Task: estimate the r2SCAN result for Zn2SnO4 (P4122) with 6.25% of the Zn sites occupied by Ti (1.5×10²¹ cm⁻³) (dopants: neutral and periodic, site neighbors: 6 O, lattice: undoped r2SCAN, site symmetry: 2, SOC: off) (remark: not checked against measurements).
Answer: mean energy of the lowest majority-spin Ti d level in the conduction band above the valence band edge 2.89 eV, bottom of the lowest majority-spin Ti d level in the conduction band, above the valence band edge 2.80 eV, upper edge of the lowest majority-spin Ti d band in the conduction band, above the VBM 3.05 eV, occupation of the lowest conduction-band Ti d level in the majority spin channel 100 % and Ti contribution to the lowest Ti d level in the conduction band, majority-spin channel 77 %